Calculated properties

[rev-vdW-DF2] clean Pt(111), ordered monolayer of the alcohol C8H18O (R-OH → RO* + ½ H2, R = octyl), packing density 5 molecules/nm², 1 per supercell (remark: this kind of calculation missed its lab check; such tilts were far too large): tilt of the tails from the surface normal = 33 degrees
[RPBE on r2SCAN geometries] Ta4N5 in #87, dissolved K, chemical potentials bounded by the elemental phases or spontaneous vacancy formation, competing compounds not considered (remark: not checked against measurements): equilibrium activation energy of diffusion as an interstitial, from its most stable site (Ta-rich) = 5.01 eV, equilibrium activation energy of diffusion as an interstitial, from its most stable site (N-rich) = 6.16 eV
[r2SCAN on HSE06 geometries] beta-Ga2O3 in C2/m, Fe on Ga's site next to In on Ga's site, charge 0, spin 5/2, on the Ga site with 6 O at a mean 2.00 Å and the Ga site with 6 O at a mean 2.00 Å, about C1 symmetry, nucleus: O with 3 Ga at 1.86 to 2.07 Å and 1 Fe at 2.10 Å, 2.1 Å from the atom with the most spin (remark: in a test radical the isotropic part was over 25% off the all-electron value): isotropic ¹⁷O hyperfine coupling a = -10.9 MHz, axial ¹⁷O hyperfine coupling b (A∥ = a + 2b) = -2.70 MHz
[r2SCAN+rVV10//rev-vdW-DF2] HCOOH* → CHOH* + O* on Ir(211) precovered with 12.8 F/nm², surface cell area 1.09 nm² (remark: the same calculation in rev-vdW-DF2 missed its lab check on clean surfaces' barriers; the layer rearranges into a higher form than its reference, and a lower one may exist; the barrier may be too low, as DFT didn't follow the whole path): activation barrier from the adsorbed reactant = 2.28 eV, reverse activation barrier from the separately adsorbed products = 1.41 eV, energy of the transition state relative to the gas-phase reactant = 0.92 eV, energy of the transition state less that on the clean surface, both relative to the gas = 1.59 eV
[r2SCAN molecular dynamics] Br/Si(100) at a coverage of 3.4 nm⁻² (substrate initially bare with p(2×2) buckled dimers), recoil ejection of Br from the surface, outermost Br atom with 1 Br-Si bond to the surface, 4.746 eV recoil along the outward surface normal, 1.18 nm² cell, 0 K, single trajectory: magnetic moment within the Br's atomic spheres (at 16.28 fs) = 0.00 μB, magnetic moment within the Br's atomic spheres (at 35.22 fs) = 0.00 μB, magnetic moment within the Br's atomic spheres (at 58.12 fs) = 0.00 μB, magnetic moment within the Br's atomic spheres (at 85.95 fs) = 0.31 μB, magnetic moment within the Br's atomic spheres (at 121.72 fs) = 0.42 μB, magnetic moment within the Br's atomic spheres (at 169.41 fs) = 0.45 μB
[LAK on r2SCAN geometries] amorphous gallium-zinc oxide (1:2 Ga:Zn), O atom (bonded to 1 Ga and 2 Zn; 3.75 Å from the defect) at an O vacancy (charge +2; the missing O was bonded to 3 Zn; nearest metals Zn at 2.1 Å, Zn at 2.7 Å, Zn at 2.7 Å, Ga at 3.2 Å and Zn at 3.3 Å) (remark: such values missed their lab check; a learned potential made the glass; includes a lasting rearrangement of the glass): quadrupole coupling C_Q of ¹⁷O = 4.53 MHz
[r2SCAN+rVV10] Ge(111), with one F on each top Ge atom, etch step Br2(g) → Br (on a further Ge) + Br (on a further Ge), with the surface's Ge-Ge and Ge-Ge parted, and Ge-F formed, and Ge-F parted (the first reaction of Br2 near the Ge-Ge back bond of (*Ge)GeF3; once the site has reacted with 2 F2), 1.25 nm² cell (remark: an adsorbed atom starts beneath the surface): zero-point correction to the activation barrier (from the adsorbed state) = -0.02 eV, zero-point correction to the transition-state energy (relative to the separated reactants) = 0.00 eV, zero-point correction to the adsorption energy before reaction = 0.02 eV, zero-point correction to the reaction energy (from the separated reactants to the product) = 0.01 eV
[HSE06] an N dangling bond (backed by two Si) with Se in place of the N near the interface of Si3N4 on the polar faces of Al0.25Ga0.75N, 3.3 Å into the amorphous Si3N4 from interface 1, the metal face, (0001), of Al0.25Ga0.75N against Si3N4 (remark: one site in one model; one charge is only metastable; includes a wider rearrangement of the stack; this method missed its lab check): transition level above valence band of Al0.25Ga0.75N (0/-1) = 3.89 eV, transition level above valence band of Al0.25Ga0.75N (0/-2) = 3.80 eV
[binary-encounter-Bethe (BEB) theory on G0W0 levels//ωB97X-D3(BJ)] gaseous GaMe2(NSi2H6), name: (disilylamido)dimethylgallium (remark: not checked against measurements): total electron-impact ionization cross section at 10 eV = 0.0330 Å², total electron-impact ionization cross section at 12 eV = 0.629 Å², total electron-impact ionization cross section at 15 eV = 3.02 Å², total electron-impact ionization cross section at 20 eV = 8.05 Å², total electron-impact ionization cross section at 30 eV = 14.7 Å², total electron-impact ionization cross section at 50 eV = 19.6 Å²
[RPBE//rev-vdW-DF2] SiCl2F* scission to SiClF* + Cl* on Si-terminated ZrSi2 (021) (axis convention c < a < b) (remark: the saddle has no imaginary mode on a rigid slab; the barrier may be too low, as DFT didn't follow the whole path): activation barrier from the adsorbed reactant = 0.60 eV
[r2SCAN+rVV10] (001)-oriented ferroelectric PbZr0.5Ti0.5O3 film (P4mm) sandwiched between short-circuited TiN(001) electrodes, 17 cation planes thick, ending in PbO, ordered alloy, rock-salt TiN strained to fit the film, abrupt single-domain model (remark: this method missed its lab check; the electrode is strained by up to 5.5%; sensitive to spin; a band edge is near the Fermi level in r2SCAN+rVV10, so carriers may spill into the film; includes any change in the interface's bonding): effective screening length = -0.030 Å
[HSE06 at r2SCAN's lattice] cubic BAs in F-43m, As on B's site next to interstitial H, charge +1, C3v symmetry, local vibrational mode: the 2nd highest of 2, a bend or wag of H across its bond to As, 2-fold degenerate (remark: the cell may be too small): harmonic wavenumber (64-site cell, one k-point) = 1154 cm-1
[HSE06 (partly with r2SCAN force constants) + T-matrix] wurtzite ZnO in #186, Fe interstitial, charge state +2, 4 unpaired electrons (remark: not checked against measurements; the defect's scattering is probably a little low; a charged defect's resonance can depend on the cell's size; leaves out scattering by the defect's spin or reorientation): lowest resonant phonon-scattering frequency (sharp or broad, from the scattering phase shifts) = 1.7 THz
[PBEsol ΔSCF on r2SCAN geometries] hafnon (HfSiO4), F-N pair (F_O–N_O), charge 0, atom: F with 1 Si at 1.72 Å and 2 Hf at 2.20 to 2.60 Å, part of the defect (remark: such values missed their lab check, which had only other elements): core-level F 1s binding-energy shift (relative to F on O's site at charge +1) = -0.91 eV
[HSE06 on r2SCAN geometries] GaP in #216, interstitial Ni at the Ga core of the 30° Shockley partial, Burgers vector 1/6⟨112⟩, line along ⟨110⟩, glide plane (111), core structure: glide set, with its core atoms paired along the line, one defect per 15.4 Å of line (remark: the same calculation in r2SCAN missed its lab check in Si): binding energy to the dislocation (positive if they attract, charge 0) = 0.58 eV
[r2SCAN] amorphous indium gallium zinc oxide with an atomic ratio of In:Ga:Zn = 1:4:1, In atom (bonded to 6 O at 2.12 to 2.27 Å), no defects, quench #7 (remark: such values missed their lab check, which had only other elements; a learned potential made the glass): quadrupole coupling C_Q of ¹¹⁵In = 117 MHz, field-gradient asymmetry η = 0.62